{"formula": "MgSn2O5", "sg": "Cmcm", "case": "at 600 K", "xc": "DFT-r2SCAN", "lattice thermal conductivity within one 100 nm grain (a) [W/(m K)]": 3.6, "lattice thermal conductivity within one 100 nm grain (b) [W/(m K)]": 3.0, "lattice thermal conductivity within one 100 nm grain (c) [W/(m K)]": 3.4}
{"formula": "ZrCu2Zn", "sg": "Fm-3m, No. 225", "xc": "DFT-r2SCAN", "plasma energy [eV]": 4.5, "root mean square Fermi speed [×10⁶ m/s]": 0.60, "states of both spins at Fermi level [per eV per atom]": 0.31, "electron phonon coupling lambda": 0.34, "transport electron phonon coupling": 0.35, "phonon energy below which half of the transport coupling lies [meV]": 9.7}